Simulation summary

With DFT (r2SCAN), we obtain for ThP2O7 [P212121] a density of 3.87 g/cm³, a decomposition energy (negative if stable) of 12 meV/atom and a cohesive energy (E_coh) of 6.23 eV per atom. Measurements on ThP2O7 (α, cubic, Pa-3) find a density of 4.06 g/cm³ (powder).
Calculations on ScVC₂ (scandium vanadium carbide) [No. 166] with DFT (r2SCAN) yield a hyperbolic bandwidth of 0.00 eV, a CIELAB chroma C*ab of 7, a color coordinate L* of 75, an a* (redness/greenness) of -2, a CIELAB yellow-blue coordinate b* of 7 and a smallest eigenvalue of the plasma frequency tensor of 3.36 eV.
With DFT (r2SCAN), we obtain for Li₂Be₃Si (lithium beryllium silicide) [No. 149] a net spin moment of 0.00 μ_B/atom.
Calculations on WC-type tantalum nitride with DFT (r2SCAN) yield a hyperbolic bandwidth of 0.00 eV, a color coordinate L* of 70, a negative of the ratio of the real to the imaginary part of the permittivity at 633 nm of 0.00, a reflectance (633 nm) of 41 % and a T_vis (daylight, 10 nm thick film) of 32 %.
Calculations on Na₃NbSeS₃ [No. 160] with r2SCAN+D3 yield a net spin moment of 0.00 μ_B/atom.
With DFT-PBEsol, we obtain for K7Na3Cl10 [Cmmm] a density of 2.05 g/cm³. In the lab, Na0.3K0.7Cl (alloy, Fm-3m) shows a density of 2.0117 g/cm³ (directly measured bulk density, includes Schottky defects).
With DFT (r2SCAN), we obtain for β-boron oxide [No. 36] a density of 3.10 g/cm³, a decomposition energy (negative if stable) of 11 meV/atom and a cohesive energy (E_coh) of 6.71 eV per atom. In the lab, it shows a density of 3.11 g/cm³ (B2O3-II). In the lab, B2O3 (phase not stated) shows a cohesive energy of 6.467 eV per atom (heats of formation).
Calculations on Nb₅Si₃C Nowotny phase with DFT-PBEsol yield a PBEsol orientation-averaged coefficient of linear thermal expansion α at room temperature in the full quasiharmonic approximation of 6.4 10⁻⁶/K and a proportion of the expansion from γ > 0 modes offset by γ < 0 modes at room temperature in PBEsol of 0.0 %.
Calculations on Ca₂BeI₆ (calcium beryllium iodide) [No. 8] with DFT (r2SCAN) yield a high-frequency dielectric constant ε∞ (r2SCAN) of 3.83.
Calculations on AgPH₂Se₂ [No. 12] with hybrid DFT (HSE06) yield a calculated minimum direct band gap of 2.02 eV.
Calculations on Cs₅Hg₆Sn₅F₂₉ (cesium mercury tin fluoride) [No. 10] with GLLB-SC yield a calculated minimum direct gap minus fundamental gap from GLLB-SC of 0.08 eV.
With hybrid DFT (HSE06), we obtain for Na₃AuO (sodium gold oxide) [No. 221] an average volume per atom of 19.2 Å^3/atom.